Computed values

the gas-phase reaction [Lu(NEt2)3]2 → 2 Lu(NEt2)3 / a collision-limit estimate on ωB97M(2)//PBE0-D3(BJ) (remark: not checked against measurements) / upper limit of log10 k∞ (k∞ in s⁻¹) at 200 °C: -5.5 / upper limit of log10 k∞ (k∞ in s⁻¹) at 300 °C: -0.7 / upper limit of log10 k∞ (k∞ in s⁻¹) at 400 °C: 2.6
amorphous ternary oxide containing indium and gallium in a mole ratio of 3 to 1, In atom (bonded to 6 O; 2.61 Å from the defect) at interstitial H (charge -1; as a hydroxyl; nearest metals In at 2.6 Å, In at 2.6 Å, In at 2.7 Å, Ga at 2.8 Å and Ga at 2.9 Å) / LAK on r²SCAN geometries (remark: such values missed their lab check, which had only other elements; a learned potential made the glass; it may ionize in a larger cell; metals trap two of the electrons, and in HSE06 such forms are almost never as stable as charge +1) / ¹¹⁵In NQCC (C_Q): 58 MHz
bare NiSi(010), in the setting Pnma, whose b is the shortest axis, N atom (bonded to 2 H and N) of intact adsorbed N2H4, coverage 0.89 per nm² / r²SCAN+rVV10 (remark: the thin slab distorts; the surface is metastable, as it has a lower form; at best metastable, as a reacted form is lower) / shortest N–H bond: 1.02 Å / largest bonded N–H distance: 1.03 Å / length of the N–N bond: 1.46 Å / vertical position with respect to the top non-H surface atom prior to adsorption: 2.5 Å
vapor-phase abstraction reaction of NbI₅ with hydrogen atoms producing NbI₄ and HI / CCSD(T)//ωB97X-D3(BJ) (remark: the same calculation in ωB97M-V missed its lab check on transition metals' reaction enthalpies) / enthalpy change from reactants to products at 298 K: -166.6 kJ mol⁻¹
Si(111), with one Br on each top Si atom, etch step (*Si)3SiBr + H2O(g) → (*Si)2SiBr(OH) + *SiH (H2O breaking the Si-Si back bond), 1.15 nm² cell / r²SCAN+rVV10 / outward dipole moment of the cell at the TS relative to the unreacted surface: 0.09 e Å / Hirshfeld charge on the reacting O atom at the transition state: -0.17 e / Hirshfeld charge on the reacting H atom at the transition state: 0.03 e / outward dipole moment of the cell with the products adsorbed, relative to the unreacted surface: 0.09 e Å
gas-phase silylation reaction SiH₂I₂ + Si₂H₆ → SiH₃SiH₂I + SiH₃I / ωB97X-D3(BJ) / Si-Si distance (new bond in the first product): 2.32 Å / Si-Si Mayer bond order (new bond in the first product): 0.94 / partial charge on the reaction-site silicon of the first product (Hirshfeld): 0.19 e / length of the new silicon–iodine bond in the second reaction product: 2.42 Å / Mayer bond order between the newly bonded Si and I atoms in the second product: 1.14 / partial atomic charge of silicon in the second product (Hirshfeld method): 0.28 e
Hf₀.₅Zr₀.₅O₂:(La,Ta) in the polar Pca2₁ phase, on 12.5% and 12.5% of cation sites respectively, fully relaxed, one Hf₁₂Zr₁₂La₄Ta₄O₆₄ SQS, uniform shift-across (SA) switching path through Pbcm, O passing through the cation planes / GGA-PBEsol (remark: the same calculation in r2SCAN+rVV10 missed its lab check; the polar phase is strongly distorted; real films switch at far lower fields) / intrinsic coercive field from max. dE/dP along the path, forward switching: 12.7 MV/cm / ideal coercive field from the steepest point of the switching energy profile, backward: 14.7 MV/cm
extra In atom in fluorosilicate glass (SiOF) with 7% F, charge state +1, EF at midgap, averaged over the lowest-energy site of each cell / DD-PBE0 on r²SCAN geometries (remark: not checked against measurements; the glass is a bond-switching model) / solution energy relative to a free indium atom: -2.48 eV
gas-phase reaction Ga(iPr)Cl2 → GaCl2 + iPr / a collision-limit estimate on CCSD(T)//PBE0-D3(BJ) (remark: not checked against measurements) / upper limit of log10 k∞ (k∞ in s⁻¹) at 200 °C: -12.6 / upper limit of log10 k∞ (k∞ in s⁻¹) at 300 °C: -7.0 / upper limit of log10 k∞ (k∞ in s⁻¹) at 400 °C: -3.1
free-standing (001) slab of monoclinic (P21/c) HfO₂ with 8 cation layers, equilibrium in-plane lattice, per-area values based on the as-cut area, adsorbate-free / PBEsol on r²SCAN+rVV10 geometries (remark: not checked against measurements) / surface energy per unit area (mean of both faces): 1.57 J m-2 / total energy relative to the bulk m-phase (P21/c): 322.6 meV per cation / absolute electrostatic potential energy difference between the vacuum regions on either side of the slab: 0.00 eV
alpha-quartz SiO2 [P3221], Pt on Si's site, net spin 1 μB at charge -1 and 0 μB at charge -2, in a metastable form at charge -2 / DD-r²SCAN (remark: such barriers missed their lab check, and real ones can be far lower) / height of the crossing point above the initial-state minimum in the configuration coordinate diagram, electron capture at q = -1: 1.14 eV / activation barrier for capture of an electron at charge -1, Marcus model: 1.17 eV
pristine ruthenium (0001) substrate, C atom (in C5H5; bonded to H and 2 C, and to 2 Ru of the surface) of the adsorbed product of the step RuCp2 → Ru(C5H5)* + C5H5*, adsorbate coverage of 0.99 per nm² / r²SCAN ΔSCF on r²SCAN+rVV10 geometries (remark: its lab check passed, but had no case like this; the product may have lower forms) / C 1s binding energy (referenced to the Fermi level, calibrated to one measured line): 284.50 eV
amorphous In-Ga-Zn oxide (In:Ga:Zn = 2:1:1), O atom (bonded to 1 In, 1 Ga and 1 Zn at 1.85 to 2.23 Å), defect-free, quenched sample 5 / HSE06 on r²SCAN geometries (remark: such values missed their lab check; a learned potential made the glass) / ¹⁷O quadrupole coupling constant (C_Q): 3.71 MHz
amorphous InGaZnO₄ (a-InGaZnO₄), O atom (bonded to 1 In and 2 Ga; 1.71 Å from the defect) at interstitial H (charge -1; as a hydroxyl; nearest metals Zn at 2.5 Å, Ga at 2.6 Å, Ga at 2.6 Å, Zn at 2.7 Å and In at 3.0 Å) / r²SCAN (remark: not checked against measurements; a learned potential made the glass; it may ionize in a larger cell; metals trap two of the electrons, and in HSE06 such forms are almost never as stable as charge +1; includes a lasting rearrangement of the glass; without the cell's charged background, about 0.2 eV higher per unit of positive charge; with the core hole its sign may differ) / initial-state O 1s core-level shift (CLS) from the mean O binding energy in the defect-free film: 0.38 eV / initial-state ΔBE(O 1s) vs. the same atom without the defect: 0.59 eV
H atom elimination from Co(O)H₂ upon gas-phase electron capture to leave the Co(O)H⁻ anion / r²SCAN-D4//ωB97X-D3(BJ) (remark: not checked against measurements; the double hybrid and the other functionals disagree; a species has a lower, rearranged form; the neutral has a lower form) / thermochemical onset at 0 K: -0.30 eV
S at the Σ3 (112)[11̄0] symmetric tilt grain boundary (coherent twin) in bcc Mo, sitting substitutionally on Mo positions, solute excess counted as 2.74 solute atoms per nm² / PBEsol + Landauer transport (remark: the same calculation in r2SCAN missed its lab check on pure metals' clean boundaries; may not be converged) / added area-specific resistance vs. the undoped boundary: 0.216 fΩ m² / area-normalized resistance: 0.864 fΩ m² / average probability of electron reflection: 51.7 % / area-normalised Landauer conductance, G/A: 0.5984 ×10¹⁵ S/m²
reaction Ni(Cp)* → Ni* + (Cp)* on Al/Ni-terminated NiAl(110) precovered with 12.8 Al per nm², 0.94 nm² surface supercell / RPBE//rev-vdW-DF2 (remark: the surface itself rearranges; the barrier may be too high, as the path starts above the reactants' lowest state; the saddle is mainly another motion than the bond's breaking) / reverse reaction barrier with respect to separately adsorbed products: 1.40 eV
Sc-doped wurtzite GaN with Sc on 41.7% of cation sites, zero stress, single Ga₂₈Sc₂₀N₄₈ SQS, lowest-energy unconstrained switching path found, 48 f.u. reversed / DFT-LDA (remark: not checked against measurements) / transition-state energy for polarization switching, relative to the initial polar state: 71.6 meV per formula unit
Gd-doped layered hexagonal Ga₀.₇₅Sc₀.₂₅N (16.7% of cation sites, layers held flat), no applied stress, one SQS realization with cell contents Ga₂₈Sc₁₂Gd₈N₄₈ / GGA-PBEsol (remark: the same calculation in HSE06 missed its lab check; 4f levels left out) / calculated band-gap energy (counting any defect levels): 1.23 eV
AlH(CH₃)₂Br(a) → Al(CH₃)₂Br(a) + H(a) on Al₃Sc(111)-Al/Sc / harmonic transition-state theory on optB88-vdW//rev-vdW-DF2 (remark: the same calculation in rev-vdW-DF2 missed its lab check on barriers; only an estimate, as no saddle converged) / lg(k_fwd/s⁻¹) at 200 °C: 12.3 / lg(k_fwd/s⁻¹) at 300 °C: 12.3 / lg(k_fwd/s⁻¹) at 400 °C: 12.2 / log10(k_rev/s⁻¹) at 300 °C, per site at unit coverages: 10.6
Cl atom transfer from adsorbed SiClCH₃ to the Si-terminated (112) surface of tetragonal MoSi₂, leaving SiCH₃* / r²SCAN+rVV10//rev-vdW-DF2 (remark: not checked against measurements; the surface itself rearranges) / reaction energy for separately adsorbed reactants and products: -0.37 eV
amorphous ternary oxide containing indium and zinc in a mole ratio of 2 to 1, H atom (neighbours In at 1.83 Å (which has 5 O), In at 2.14 Å (4 O); nearest O at 2.46 and 2.69 Å) at an O vacancy holding two H (charge +2; as one H on metal and a hydroxyl; the missing O was bonded to 4 In; nearest metals In at 2.1 Å, In at 2.2 Å, In at 2.7 Å, In at 3.1 Å and In at 3.5 Å) / HSE06 on r²SCAN geometries (remark: such values missed their lab check, which had only other elements; a learned potential made the glass) / ²H quadrupole coupling constant C_Q: 0.054 MHz / quadrupolar asymmetry parameter ηQ: 0.16
Si₃N₄/Al₀.₂₅Ga₀.₇₅N stack with interfaces on the polar Al₀.₂₅Ga₀.₇₅N faces, N atom (bonded to 3 Si at 1.61 to 1.73 Å; 3.4 Å from the defect's centre; 5.6 Å into the amorphous Si3N4 from the interface at the N face (000-1) of Al0.25Ga0.75N) at an N vacancy (charge 0; spin moment 1 μB; 3.4 Å into the amorphous Si3N4 from the interface at the metal face (0001) of Al0.25Ga0.75N) in a stack / PBEsol ΔSCF on HSE06 geometries (remark: atoms' shifts narrowly missed their lab check; one small model of the interface; the mean of any spin-split line; includes this model's interface dipole) / N 1s binding energy shift referenced to the average in the interior of defect-free Al₀.₂₅Ga₀.₇₅N: -0.16 eV
amorphous ternary oxide containing indium and gallium in a mole ratio of 2 to 1, In atom (neighbours O at 2.17, 2.23, 2.23, 2.25 and 2.29 Å; H at 1.86 Å; nearest metal In at 3.19 Å; 1.86 Å from the defect) at an O vacancy holding two H (charge 0; as two H on metals; the missing O was bonded to 4 In; nearest metals In at 2.1 Å, In at 2.2 Å, In at 2.6 Å, In at 2.6 Å and In at 3.5 Å) / HSE06 on r²SCAN geometries (remark: such values missed their lab check, which had only other elements; a learned potential made the glass) / ¹¹⁵In NQCC (C_Q): 138 MHz / quadrupolar asymmetry parameter ηQ: 0.63
β-Si₃N₄(0001) slab carrying 6.0 OH and 6.0 NH surface groups per nm², reaction O-H* + MoO2Br2 → O-MoOBr2(OH)*, supercell area 1.50 nm², p_gas = 10 Pa / transition-state theory on optB88-vdW//r²SCAN+rVV10 (remark: r2SCAN+rVV10 missed its lab check on sticking probabilities; a lower path may exist; the slab has a lower form; with estimated vibrations) / lg(k/s⁻¹) for the reaction starting from the adsorbed state, 250 °C: 1.6
amorphous In-Ga-Zn oxide (In:Ga:Zn = 1:3:2), O atom (bonded to 2 Ga and 1 Zn at 1.82 to 2.11 Å), defect-free, quenched sample 2 / LAK on r²SCAN geometries (remark: such values missed their lab check; a learned potential made the glass) / ¹⁷O quadrupole coupling constant (C_Q): 5.52 MHz
Cl-atom loss on electron ionization of gaseous GeOCl (products: GeO⁺ + Cl + 2 e⁻) / PBE0-D3(BJ)//ωB97X-D3(BJ) (remark: not checked against measurements) / thermochemical onset at 0 K: 12.31 eV
the gas-phase reaction MoO2Cl2 → MoO2Cl + Cl / r²SCAN+rVV10//PBE0-D3(BJ) / molar enthalpy of reaction at 298 K: 430.4 kJ mol⁻¹
SiBrN(CH₃)₂* → SiN(CH₃)₂* + Br* on the Si-terminated Mo₃Si(110) surface / rev-vdW-DF2 / Si-Br bond length in the transition state (breaking bond): 3.10 Å / transition-state imaginary-mode wavenumber with immobile slab atoms, sign dropped: 97 cm-1 / net QTAIM charge on the adsorbate in the transition state: -0.35 e / E_ZPE(TS) − E_ZPE(IS): -0.04 eV
amorphous ternary oxide containing indium and zinc in a mole ratio of 1 to 1, O atom (bonded to 1 In and 2 Zn at 1.96 to 2.03 Å), defect-free, melt-quenched sample 1 / HSE06 on r²SCAN geometries (remark: such values missed their lab check; a learned potential made the glass; the sign means little, as η is near 1) / ¹⁷O quadrupole coupling constant (C_Q): 3.04 MHz
gaseous RhH(PF3)3, name: hydridotris(trifluorophosphine)rhodium / ωB97M-V//ωB97X-D3(BJ) / Rh 4d character of the orbital vacated on vertical ionization: 80 % / Rh 5s character of the orbital vacated on vertical ionization: 12 % / √⟨r²⟩ of the orbital emptied upon vertical ionization: 1.2 Å
gaseous La(vinyl)Cl2, name: dichloro(vinyl)lanthanum / ωB97X-D3(BJ) / zero-point energy EZP: 1.145 eV / harmonic wavenumber of the lowest-frequency vibration: 39 cm-1 / maximum harmonic wavenumber ν̃_max: 3184 cm-1